Simulation summary

According to TM, TaAl (space group P213) (on the lattice of TaSn) has a near-Fermi-level density of states (DOS, window half-width ≈ 0.2 eV) of 0.904 states/eV per atom.
According to HSE06, La2NiPd (space group P4/mmm) has a near-Fermi-level density of states (DOS, window half-width ≈ 0.2 eV) of 0.661 states/eV per atom.
At the AM05 level, NiPd5GeSi2 (space group Amm2) shows a near-Fermi-level density of states (DOS, window half-width ≈ 0.2 eV) of 0.214 states/eV per atom.
At the r2SCAN level, YAuNi (space group Imma) (on the lattice of YPtNi) shows a near-Fermi-level density of states (DOS, window half-width ≈ 0.2 eV) of 0.580 states/eV per atom, an unscreened plasma energy averaged over polarisation directions of 3.853 eV and a bulk resistivity × MFP, directional mean of 14.27 10⁻¹⁶ Ω m².
According to LDA, NbW3 (space group P4_2/mmc) has a near-Fermi-level density of states (DOS, window half-width ≈ 0.2 eV) of 0.675 states/eV per atom.
At the LDA level, Ba2ScZrO6 (space group Fm-3m) shows a near-Fermi-level density of states (DOS, window half-width ≈ 0.2 eV) of 0.741 states/eV per atom, a Voigt–Reuss–Hill shear modulus of 81.81 GPa, an E_Hill of 208.3 GPa, an elastic constant C11 of 298.5 GPa, an elastic constant C12 of 80.35 GPa and an elastic constant C44 of 67.40 GPa.
According to PBEsol, niobium gallium carbide MAX phase (space group P6_3/mmc) has a near-Fermi-level density of states (DOS, window half-width ≈ 0.2 eV) of 0.428 states/eV per atom and a relative total energy (R3m phase taken as zero) of -2.56 meV per atom.
According to HSE12s, dhcp Pd (space group P63/mmc) (+1.6% uniaxial strain along [11-20], other dimensions held) has a near-Fermi-level density of states (DOS, window half-width ≈ 0.2 eV) of 1.112 states/eV per atom, a mean carrier speed at the Fermi energy of 3.815 10⁵ m/s, a strain energy of -10.83 meV per atom and an applied uniaxial stress (σ > 0 for tension) of -0.708 GPa.
According to SCAN, Mo4V2C3 (space group P31m) has a near-Fermi-level density of states (DOS, window half-width ≈ 0.2 eV) of 0.470 states/eV per atom.
According to PBEsol, CdZn2Ga (space group P4/mmm) has a near-Fermi-level density of states (DOS, window half-width ≈ 0.2 eV) of 0.295 states/eV per atom, an elastic constant C11 of 62.12 GPa, an elastic constant C12 of 76.07 GPa, an elastic constant C13 of 59.95 GPa, an elastic constant C33 of 111.7 GPa and an elastic constant C44 of 15.62 GPa.
According to HSE12, Mg4CuSi (space group I422) has a near-Fermi-level density of states (DOS, window half-width ≈ 0.2 eV) of 0.289 states/eV per atom.
At the r2SCAN level, Ta8MnMo (space group P-1) (under 2.5 GPa pressure) shows a near-Fermi-level density of states (DOS, window half-width ≈ 0.2 eV) of 0.870 states/eV per atom.
According to LDA, ZrTiNi2Cu2In2 (space group P-4m2) has a near-Fermi-level density of states (DOS, window half-width ≈ 0.2 eV) of 0.496 states/eV per atom.
According to LDA, CaAg2La (space group Fm-3m) (on the lattice of CaMg2La) has a near-Fermi-level density of states (DOS, window half-width ≈ 0.2 eV) of 0.859 states/eV per atom and a mean carrier speed at the Fermi energy of 4.115 10⁵ m/s.
According to SOGGA11, Fe2Mn3Ni (space group C2/m) (on the lattice of Fe2Pd3Ni) has a near-Fermi-level density of states (DOS, window half-width ≈ 0.2 eV) of 1.824 states/eV per atom, a near-EF spin polarization of -16.72 % and a largest atomic spin magnetic moment of 3.248 μ_B.
At the HSE06 level, ScRh2Pt (space group P4/mmm) shows a near-Fermi-level density of states (DOS, window half-width ≈ 0.2 eV) of 0.571 states/eV per atom, a mean carrier speed at the Fermi energy of 6.052 10⁵ m/s, a Voigt–Reuss–Hill shear modulus of 114.0 GPa, an E_Hill of 290.4 GPa, an elastic constant C11 of 325.6 GPa and an elastic constant C12 of 150.7 GPa.
According to r2SCAN, TaGe (space group I41md) has a near-Fermi-level density of states (DOS, window half-width ≈ 0.2 eV) of 0.829 states/eV per atom and a mean carrier speed at the Fermi energy of 2.320 10⁵ m/s.
At the HSE06 level, Cu5Sn2 (space group P4/mmm) shows a near-Fermi-level density of states (DOS, window half-width ≈ 0.2 eV) of 0.250 states/eV per atom.
According to LDA, BaScPt2Zn (space group I-4m2) has a near-Fermi-level density of states (DOS, window half-width ≈ 0.2 eV) of 0.584 states/eV per atom.
At the LAK level, BaCuInSi2 (space group I-4m2) (keeping the BaCuAlSi2 lattice) shows a near-Fermi-level density of states (DOS, window half-width ≈ 0.2 eV) of 0.169 states/eV per atom.
At the PBEsol+SOC level, AuAg (space group Fd-3m) (remark: doubtful) shows a near-Fermi-level density of states (DOS, window half-width ≈ 0.2 eV) of 0.316 states/eV per atom.
At the HSEsol level, VSi2 (space group Cmcm) (on the lattice of TiSi2) shows a near-Fermi-level density of states (DOS, window half-width ≈ 0.2 eV) of 0.307 states/eV per atom.
According to rSCAN, RuPt2 (space group I4/mmm) has a near-Fermi-level density of states (DOS, window half-width ≈ 0.2 eV) of 1.348 states/eV per atom and a mean carrier speed at the Fermi energy of 4.096 10⁵ m/s.
At the TM level, TiTaCo2Si2 (space group Amm2) shows a near-Fermi-level density of states (DOS, window half-width ≈ 0.2 eV) of 0.743 states/eV per atom.